DFT results

ordered CdS0.75Se0.25 in No. 6 by DFT (r2SCAN) -> mean electron mass 0.14 electron masses
Al1 P1 Rb1 in No. 12, -0.8% [010] uniaxial strain by GLLB-SC -> mean electron mass 0.54 electron masses
C14H12O8S4 in No. 2, at 4.5 GPa by r²SCAN+D3(BJ) (remark: doubtful) -> mean electron mass 4.00 electron masses
digallium pentatelluride (Ga2Te5) in No. 87, +3% [100] uniaxial strain by DFT (PBEsol) -> mean electron mass 0.16 electron masses